DFT results

r²SCAN with spin–orbit coupling run on Li2BaMg2Si2 in R-3m, electrons (remark: The undoped crystal's own electrons and holes change the coefficient by 10 μV/K or more up to 10²⁰ per cm³ at 300 K, up to 10²⁰ at 600 K and up to 10²⁰ at 900 K, and the second set's often at heavier doping and lower temperature too. Those values hang on the overlap, and on giving electrons and holes the same relaxation time. r2SCAN can close a real gap. HSE06 gives these bands no gap) finished: Seebeck coefficient at 900 K (doping 1e+18 per cm³) = -30 μV/K, Seebeck coefficient at 900 K (doping 1e+19 per cm³) = -33 μV/K, Seebeck coefficient at 900 K (doping 1e+20 per cm³) = -58 μV/K, Seebeck coefficient at 900 K (doping 1e+21 per cm³) = -81 μV/K
HSE06 with spin–orbit coupling run on BeCaB2O5 in P2_1/c, No. 14, electron carriers finished: Seebeck coefficient at 900 K (doping 1e+18 per cm³) = -624 μV/K, Seebeck coefficient at 900 K (doping 1e+19 per cm³) = -426 μV/K, Seebeck coefficient at 900 K (doping 1e+20 per cm³) = -239 μV/K, Seebeck coefficient at 900 K (doping 1e+21 per cm³) = -104 μV/K
HSE06 with spin–orbit coupling run on GaNaK2As2 in Ibam, No. 72, p-type carriers finished: Seebeck coefficient at 900 K (doping 1e+18 per cm³) = 753 μV/K, Seebeck coefficient at 900 K (doping 1e+19 per cm³) = 555 μV/K, Seebeck coefficient at 900 K (doping 1e+20 per cm³) = 359 μV/K, Seebeck coefficient at 900 K (doping 1e+21 per cm³) = 180 μV/K
HSE06 with spin–orbit coupling run on Na2CS3 in C2/c, electrons finished: Seebeck coefficient at 900 K (doping 1e+18 per cm³) = -685 μV/K, Seebeck coefficient at 900 K (doping 1e+19 per cm³) = -487 μV/K, Seebeck coefficient at 900 K (doping 1e+20 per cm³) = -291 μV/K, Seebeck coefficient at 900 K (doping 1e+21 per cm³) = -112 μV/K
HSE06 with spin–orbit coupling run on Ca2Ta2O7 in C2/m, electrons finished: Seebeck coefficient at 900 K (doping 1e+18 per cm³) = -804 μV/K, Seebeck coefficient at 900 K (doping 1e+19 per cm³) = -606 μV/K, Seebeck coefficient at 900 K (doping 1e+20 per cm³) = -407 μV/K, Seebeck coefficient at 900 K (doping 1e+21 per cm³) = -205 μV/K
r²SCAN with spin–orbit coupling run on ZrSr4N4 in P-1, No. 2, electron carriers finished: Seebeck coefficient at 900 K (doping 1e+18 per cm³) = -524 μV/K, Seebeck coefficient at 900 K (doping 1e+19 per cm³) = -329 μV/K, Seebeck coefficient at 900 K (doping 1e+20 per cm³) = -150 μV/K
r²SCAN with spin–orbit coupling run on Ta2Mg2O7 in P-1, No. 2, electron carriers finished: Seebeck coefficient at 900 K (doping 1e+18 per cm³) = -781 μV/K, Seebeck coefficient at 900 K (doping 1e+19 per cm³) = -583 μV/K, Seebeck coefficient at 900 K (doping 1e+20 per cm³) = -385 μV/K, Seebeck coefficient at 900 K (doping 1e+21 per cm³) = -191 μV/K
HSE06 with spin–orbit coupling run on Bi2MgCaBa in Cmc2_1, No. 36, electron carriers finished: Seebeck coefficient at 900 K (doping 1e+18 per cm³) = -22 μV/K, Seebeck coefficient at 900 K (doping 1e+19 per cm³) = -102 μV/K, Seebeck coefficient at 900 K (doping 1e+20 per cm³) = -147 μV/K
r²SCAN with spin–orbit coupling run on AgErGe in P-62m, No. 189, p-type carriers (remark: The undoped crystal's own electrons and holes change the coefficient by 10 μV/K or more up to 10²⁰ per cm³ at 300 K, up to 10²¹ at 600 K and up to 10²¹ at 900 K, and the second set's often at heavier doping and lower temperature too. Those values, of which some even have their sign reversed, hang on the overlap, and on giving electrons and holes the same relaxation time. r2SCAN can close a real gap. In the DFT code and without spin-orbit coupling, HSE06 gives these bands no gap) finished: Seebeck coefficient at 900 K (doping 1e+18 per cm³) = -8 μV/K, Seebeck coefficient at 900 K (doping 1e+19 per cm³) = -7 μV/K, Seebeck coefficient at 900 K (doping 1e+20 per cm³) = 0 μV/K, Seebeck coefficient at 900 K (doping 1e+21 per cm³) = 54 μV/K
r²SCAN with spin–orbit coupling run on IrPTe in Pbca, No. 61, p-type carriers (remark: The undoped crystal's own electrons and holes change the coefficient by 10 μV/K or more up to 10¹⁸ per cm³ at 900 K, and the second set's often at heavier doping and lower temperature too. Those values hang on the gap, and on giving electrons and holes the same relaxation time. r2SCAN usually makes a gap too narrow. HSE06 gives these bands a gap of 1.54 eV) finished: Seebeck coefficient at 900 K (doping 1e+18 per cm³) = 597 μV/K, Seebeck coefficient at 900 K (doping 1e+19 per cm³) = 497 μV/K, Seebeck coefficient at 900 K (doping 1e+20 per cm³) = 302 μV/K, Seebeck coefficient at 900 K (doping 1e+21 per cm³) = 116 μV/K
r²SCAN with spin–orbit coupling run on NaBaIrH6 in F-43m, holes (remark: The holes are so heavy that they may hop rather than move in bands, which the calculation assumes) finished: Seebeck coefficient at 900 K (doping 1e+18 per cm³) = 834 μV/K, Seebeck coefficient at 900 K (doping 1e+19 per cm³) = 636 μV/K, Seebeck coefficient at 900 K (doping 1e+20 per cm³) = 437 μV/K, Seebeck coefficient at 900 K (doping 1e+21 per cm³) = 234 μV/K
r²SCAN with spin–orbit coupling run on Ca2TeO5 in C2/c, No. 15, p-type carriers finished: Seebeck coefficient at 900 K (doping 1e+18 per cm³) = 758 μV/K, Seebeck coefficient at 900 K (doping 1e+19 per cm³) = 560 μV/K, Seebeck coefficient at 900 K (doping 1e+20 per cm³) = 363 μV/K, Seebeck coefficient at 900 K (doping 1e+21 per cm³) = 177 μV/K
r²SCAN with spin–orbit coupling run on ordered Ga0.5Al0.5PS4 in P222, No. 16, electron carriers finished: Seebeck coefficient at 900 K (doping 1e+18 per cm³) = -806 μV/K, Seebeck coefficient at 900 K (doping 1e+19 per cm³) = -608 μV/K, Seebeck coefficient at 900 K (doping 1e+20 per cm³) = -410 μV/K, Seebeck coefficient at 900 K (doping 1e+21 per cm³) = -215 μV/K
r²SCAN with spin–orbit coupling run on rutile TiO2 in P42/mnm, holes finished: Seebeck coefficient at 900 K (doping 1e+18 per cm³) = 731 μV/K, Seebeck coefficient at 900 K (doping 1e+19 per cm³) = 533 μV/K, Seebeck coefficient at 900 K (doping 1e+20 per cm³) = 336 μV/K, Seebeck coefficient at 900 K (doping 1e+21 per cm³) = 153 μV/K
r²SCAN with spin–orbit coupling run on C6H6CdN4O4 in P-1, No. 2, p-type carriers (remark: The holes are so heavy that they may hop rather than move in bands, which the calculation assumes) finished: Seebeck coefficient at 900 K (doping 1e+18 per cm³) = 763 μV/K, Seebeck coefficient at 900 K (doping 1e+19 per cm³) = 564 μV/K, Seebeck coefficient at 900 K (doping 1e+20 per cm³) = 366 μV/K, Seebeck coefficient at 900 K (doping 1e+21 per cm³) = 167 μV/K
HSE06 with spin–orbit coupling run on pseudowollastonite-type SrGeO3 in C2/c, No. 15, p-type carriers finished: Seebeck coefficient at 900 K (doping 1e+18 per cm³) = 819 μV/K, Seebeck coefficient at 900 K (doping 1e+19 per cm³) = 620 μV/K, Seebeck coefficient at 900 K (doping 1e+20 per cm³) = 422 μV/K, Seebeck coefficient at 900 K (doping 1e+21 per cm³) = 225 μV/K